First-principles data

1. neptunium iron silicide NpFe2Si2 in I4/mmm: r²SCAN Np 6d PDOS per atom integrated over occupied states 2.7, occupied Np 6d band center relative to the Fermi level -3.05 eV, Np 5f PDOS per atom integrated over occupied states 4.0, occupied Np 5f band center relative to the Fermi level -0.82 eV, Fe 3d PDOS per atom integrated over occupied states 6.8, occupied Fe 3d band center relative to the Fermi level -2.39 eV
2. MnNpI6 in P-31m: r2SCAN+U+rVV10 I NQCC (absolute value) 363 MHz, I NQR frequency ν_NQR (highest line) 102 MHz